Simulation summary

1. (11-20) Zn2YbAs2 surface [P-3m1], 8.3 Å film: HISS valence band maximum below the vacuum level 4.43 eV
2. AlIn5P6 [Pm]: HSE06 calculated energy gap 1.75 eV